Calculated properties

non-crystalline SiO₂ with 4.1 surface OH groups per square nanometer, reaction OH* + nPrCOOH → C4H7O2* + H2O (nPrCOOH = butanoic acid), 1.45 nm² supercell by r²SCAN+rVV10 (remark: one patch of a glass that a learned potential made; the slab has a lower form) -> bond distance of the new Si-O bond in the final state 1.65 Å
Si(111):H with one H per top Si, etch step (*Si)3SiH + H2O2(g) → (*Si)2SiH(OH) + *Si(OH) (H2O2 breaking the Si-Si back bond), 1.15 nm² surface cell by r²SCAN+rVV10 -> length of the new Si-O bond in the product (shorter of two) 1.69 Å, length of the new Si-O bond in the product (longer of two) 1.73 Å